Simulation summary

Task: estimate the rev-vdW-DF2 result for the band of the Si-O stretch of OH bonded to Si (mixed with the motion of the slab's own bonds; bend of OH bonded to Si; 7 modes per cell) at the reacting site before the step Hf-O-H* + HfCl4 → Hf-O-HfCl3* + HCl (earlier: HfCl4 binds at O-H and loses Cl as HCl, then H2O replaces the grafted group's Cl with OH, releasing HCl (three times)) on α-cristobalite SiO2(101) with 4.9 single silanols per nm² (1.6 nm² cell) (remark: not checked against measurements).
Answer: surface-normal component of the infrared intensity per cell 440 km/mol